Computed values

Within transition-state theory on HSE06-D3(BJ)//r2SCAN+rVV10, the reaction [C6H6N]* + InMe3 → Me* + [C6H6N]InMe2 (InMe3 = trimethylindium) at a full inhibitor layer of aniline (bound by aniline + OH* → C6H6N* + H2O; 4.5 per nm²) on a-Al2O3 with a surface OH coverage of 7.2 per nm² (surface cell area 1.11 nm², p = 10 Pa) (remark: not checked against measurements; one patch of a glass that a learned potential made; the slab has a lower form; with estimated vibrations) is found to have a common logarithm of the forward reaction rate coefficient (per second, from the adsorbed state) at 250 °C of -11.9.

Trimethylgallium adsorbed on a full inhibitor layer of (dimethylamino)trimethylsilane (bound by SiMe3(NMe2) + H* → SiC3H9* + C2H7N; 2.8 per nm²) on a-SiO2 with a surface OH coverage of 4.1 per nm² (surface cell area 1.45 nm², p = 10 Pa) was studied in transition-state theory on r2SCAN+rVV10 (remark: not checked against measurements; one patch of a glass that a learned potential made; the slab has a lower form; with estimated vibrations), where its log10 θ_eq of the intact molecule at 250 °C, neglecting reactions equals -7.8.

The reaction HfCp(NMe2)3 → Hf(C5H5)(NMe2)2* + NMe2* (HfCp(NMe2)3 = (cyclopentadienyl)tris(dimethylamido)hafnium) at a full inhibitor layer of butyltrihydroxysilane (bound by Si(nBu)(OH)3 → SiC4H11O3* + ½ H2; 5.4 per nm²), less one molecule per cell, on bare W(110) surface (surface cell area 1.48 nm², p = 10 Pa) was studied in transition-state theory on optB88-vdW//r2SCAN+rVV10 (remark: not checked against measurements; from a constrained structure, not a true saddle; the reference layer relaxed to a lower form; with estimated vibrations), where its common logarithm of the forward reaction rate coefficient (per second, from the adsorbed state) at 250 °C equals -79.2.

Within transition-state theory on HSE06-D3(BJ)//r2SCAN+rVV10, the reaction Ru(C6H6)(chd·H)* + H2 → RuH(C6H6)* + chd·H2 on amorphous WO3 with 4.1 OH per nm² (a model of tungsten's native oxide), carrying the product of O-H* + Ru(C6H6)(chd) → O-Ru(C6H6)(chd·H)* (1.46 nm² cell, gas at 10 Pa) (remark: not checked against measurements; a lower path may exist; one patch of a glass that a learned potential made; other bonds change too; with estimated vibrations) is found to have a log10 of the site-normalised net rate (s⁻¹) at 150 °C, parallel reactions not considered of -0.9, a log10 of the site-normalised net rate (s⁻¹) at 250 °C, parallel reactions not considered of 0.1, a log10 of the site-normalised net rate (s⁻¹) at 350 °C, parallel reactions not considered of 0.8 and a log10 of the site-normalised net rate (s⁻¹) at 450 °C, parallel reactions not considered of 1.4.

Within optB88-vdW//r2SCAN+rVV10, the reaction Ru(acac)2(CO)2 → C12H13O6Ru* + H* (by C-H scission; Ru(acac)2(CO)2 = bis(acetylacetonato)dicarbonylruthenium) on bare Co(0001) (1.47 nm² cell) (remark: r2SCAN+rVV10 missed its lab check on barriers; a higher saddle may lie on the way; an unconfirmed saddle; crowded by its periodic images; the adsorbed molecule has a nearly broken bond) is found to have a surface reaction barrier starting from the adsorbed state of 0.35 eV.

Within optB88-vdW//r2SCAN+rVV10, the reaction MoF6 → MoF4* + F* + F* at a full inhibitor layer of butanal (bound by butanal → C4H7O* + ½ H2; 5.9 per nm²), less one molecule per cell, on bare Mo(110) surface (A = 1.54 nm² per cell) (remark: not checked against measurements; the inhibitors move aside, over an unknown barrier) is found to have a ΔE, separated reactants → adsorbed products of -2.73 eV.

Tris(acetylacetonato)iridium adsorbed on amorphous Si3N4 with 4.3 NH2 and 4.3 NH per 100 Å² of surface (A = 2.33 nm² per cell) was studied in transition-state theory on optB88-vdW//r2SCAN+rVV10 (remark: not checked against measurements; one patch of a glass that a learned potential made; the slab has a lower form), where its molecular desorption activation energy from the local Arrhenius slope at 250 °C equals 1.11 eV, its lg(k_des/s⁻¹), molecular desorption, T = 150 °C equals 5.9, its lg(k_des/s⁻¹), molecular desorption, T = 250 °C equals 8.5, its lg(k_des/s⁻¹), molecular desorption, T = 350 °C equals 10.2 and its lg(k_des/s⁻¹), molecular desorption, T = 450 °C equals 11.4.

Within transition-state theory on r2SCAN+rVV10, the reaction [C6H5N]H* + SiH2(NEt2)2 → [C6H5N]SiH2(NEt2)* + HNEt2 (SiH2(NEt2)2 = bis(diethylamino)silane) at a full inhibitor layer of aniline (bound by aniline → C6H6N* + ½ H2; 5.4 per nm²), less one molecule per cell, on bare Cu(111) (1.48 nm² cell, gas at 10 Pa) (remark: not checked against measurements; a higher saddle may lie on the way; an unconfirmed saddle; with estimated vibrations) is found to have a log10 of the site-normalised net rate (s⁻¹) at 150 °C, parallel reactions not considered of -24.9, a log10 of the site-normalised net rate (s⁻¹) at 250 °C, parallel reactions not considered of -20.7 and a log10 of the site-normalised net rate (s⁻¹) at 350 °C, parallel reactions not considered of -17.8.

The reaction [C7H8N]* + MoO2Cl2 → Cl* + [C7H8N]MoO2Cl at a full inhibitor layer of p-toluidine (bound by toluidine → C7H8N* + ½ H2; 5.6 per nm²), less one molecule per cell, on bare TiN(100) slab (surface cell area 1.78 nm², p = 10 Pa) was studied in transition-state theory on r2SCAN+rVV10 (remark: not checked against measurements; from a constrained structure, not a true saddle; in the adsorbed product the ligand only bridges to the surface; the top may be a constrained point on the way into the layer; with estimated vibrations), where its log10 of the site-normalised net rate (s⁻¹) at 250 °C, parallel reactions not considered equals -15.6, its log10 of the site-normalised net rate (s⁻¹) at 400 °C, parallel reactions not considered equals -12.5 and its log10 of the site-normalised net rate (s⁻¹) at 550 °C, parallel reactions not considered equals -10.5.

Within r2SCAN+rVV10, the reaction Mo(MeCp)(CO)2(NO) → Mo(MeCp)(CO)(NO)* + CO (Mo(MeCp)(CO)2(NO) = dicarbonyl(methylcyclopentadienyl)(nitrosyl)molybdenum) on a-Ta2O5 with a surface OH coverage of 4.7 per nm² (A = 1.27 nm² per cell) (remark: one patch of a glass that a learned potential made; other bonds change too; the slab has a lower form) is found to have an atoms-in-molecules (AIM) charge of the reacting O atom at the transition state of -1.24 e, an atoms-in-molecules (AIM) charge of the reacting Mo atom at the transition state of 1.74 e and an atoms-in-molecules (AIM) charge of the reacting C atom at the transition state of 1.07 e.

Within transition-state theory on optB88-vdW//r2SCAN+rVV10, the reaction Ru(EtCp)2 → C14H17Ru* + H* (by C-H scission; Ru(EtCp)2 = bis(ethylcyclopentadienyl)ruthenium) at a full inhibitor layer of (dimethylamino)dimethyl(3,3,3-trifluoropropyl)silane (bound by SiMe2(C2H4CF3)(NMe2) → SiC7H15NF3* + ½ H2; 1.9 per nm²), less one molecule per cell, on bare Ru(0001) surface (surface cell area 1.57 nm², p = 10 Pa) (remark: not checked against measurements; an unconfirmed saddle; assumes that the H is carried off; with estimated vibrations) is found to have a log10 of the site-normalised net rate (s⁻¹) at 150 °C, parallel reactions not considered of 4.1, a log10 of the site-normalised net rate (s⁻¹) at 250 °C, parallel reactions not considered of 4.1 and a log10 of the site-normalised net rate (s⁻¹) at 350 °C, parallel reactions not considered of 4.1.

Within transition-state theory on r2SCAN+rVV10, aniline adsorbed on pristine cubic TaN(100), distorted (surface cell area 1.54 nm², p = 10 Pa) (remark: not checked against measurements; a structure isn't fully relaxed; the ideal slab's distortion is peculiar to this cell) is found to have a log10 θ_eq of the intact molecule at 250 °C, neglecting reactions of 0.0.

The reaction HfCl4 → HfCl3* + Cl* at a full inhibitor layer of HCOOH (bound by HCOOH + OH* → CHO2* + H2O; 6.7 per nm²) on a-HfO2 with a surface OH coverage of 6.7 per nm² (surface cell area 1.19 nm², p = 10 Pa) was studied in transition-state theory on ωB97M-V//r2SCAN+rVV10 (remark: not checked against measurements; from a constrained structure, not a true saddle; one patch of a glass that a learned potential made; other bonds change too; the product can fall back, so it assumes a further step that takes 1 s; with estimated vibrations), where its log10 of the site-normalised net rate (s⁻¹) at 150 °C, parallel reactions not considered equals -12.6, its log10 of the site-normalised net rate (s⁻¹) at 250 °C, parallel reactions not considered equals -12.4 and its log10 of the site-normalised net rate (s⁻¹) at 350 °C, parallel reactions not considered equals -12.5.

The reaction Si-H* + NiCp2 → Si-Ni(C5H5)* + CpH (NiCp2 = bis(cyclopentadienyl)nickel) on Si(100)-(2×1) with H-Si-Si-H surface dimers (one H per dimer atom) (surface cell area 1.18 nm², p = 10 Pa) was studied in transition-state theory on optB88-vdW//r2SCAN+rVV10 (remark: r2SCAN+rVV10 missed its lab check on sticking probabilities; a spin crossing wasn't calculated; its electronic state is in doubt), where its log10 of the site-normalised net rate (s⁻¹) at 150 °C, parallel reactions not considered equals -2.2, its log10 of the site-normalised net rate (s⁻¹) at 250 °C, parallel reactions not considered equals -1.9, its log10 of the site-normalised net rate (s⁻¹) at 350 °C, parallel reactions not considered equals -1.7 and its log10 of the site-normalised net rate (s⁻¹) at 450 °C, parallel reactions not considered equals -1.6.

Within rev-vdW-DF2//r2SCAN+rVV10, the reaction Ru(tmm)(CO)3 → Ru(tmm)(CO)2* + CO (Ru(tmm)(CO)3 = tricarbonyl(trimethylenemethane)ruthenium) at a full inhibitor layer of aniline (bound by aniline + OH* → C6H6N* + H2O; 2.7 per nm²), less one molecule per cell, on model native oxide of Mo: a-MoO3, 4.1 OH nm⁻² (A = 1.46 nm² per cell) (remark: not checked against measurements; from a constrained structure, not a true saddle; one patch of a glass that a learned potential made) is found to have a saddle-point energy relative to the isolated reactants of 1.13 eV, a surface reaction barrier starting from the adsorbed state of 1.99 eV and a ΔE_TS, inhibited minus uninhibited surface, each at its best site of 0.27 eV.

Within transition-state theory on optB88-vdW//r2SCAN+rVV10, the reaction Ru(cymene)(chd·H)* + H2 → Ru(chd·H)(H2)* + cymene (with the co-reactant's H-H bond parted) on AlN(0001), with NH2 on three in four of the top Al atoms and NH3 on the rest, carrying the product of N-H* + Ru(cymene)(chd) → N-Ru(cymene)(chd·H)* (1.00 nm² cell, gas at 10 Pa) (remark: not checked against measurements; a lower path may exist; crowded by its periodic images; the ligand could probably leave far faster unaided; the polar slab has an unscreened field; the precursor's own reaction is doubtful; the reference surface relaxed to a lower form) is found to have a decadic logarithm of the reverse reaction rate constant, k in s⁻¹, at 250 °C of 4.3 and a lg of the reactive collision probability at the surface at 250 °C of -1.1.